We ran rMGGAC on Al5InAs3P3 [P3m1] and found that its calculated smallest direct gap is 2.288 eV.

When PdIrSi2 [Pmc21] is calculated with PET-OMat-S (machine-learned potential), the volume per atom is 14.8 Å³/atom.

We ran HISS on Ti3C2Ta [P63/mmc] and found that its mean density of states in a window of roughly ±0.4 eV centred on E_F is 0.440 states/eV per atom.

We ran DFT-HSE06 on Zn4NiPtLa2 [Amm2] (constrained to the La2PtAuZn4 lattice) and found that its mean density of states in a window of roughly ±0.2 eV centred on E_F is 0.464 states/eV per atom.

When AlIn4N4As [Imm2] is calculated with DFT-r2SCAN, the mean density of states in a window of roughly ±0.2 eV centred on E_F is 0.090 states/eV per atom.

We ran DFT-PBEsol on ZnCl2 [I-42d] and found that its mean electronic dielectric constant ε_∞ is 2.989, its polarization-averaged long-wavelength refractive index is 1.729 and its birefringence Δn (n_e − n_o) is 0.031. Experimentally, ZnCl2 (I-42d) has a refractive index of 1.713 (α, at 589 nm, higher of two principal indices).

When Rh2SrB2N [I4/mmm] (P = 2.5 GPa) is calculated with optPBE-vdW, the volume per atom is 12.7 Å³/atom.

When Mn2Ti [I4/mmm] is calculated with MS-B86bl, the mean density of states in a window of roughly ±0.2 eV centred on E_F is 0.673 states/eV per atom and the mean magnitude of the group velocity on the Fermi surface is 2.930 10⁵ m/s.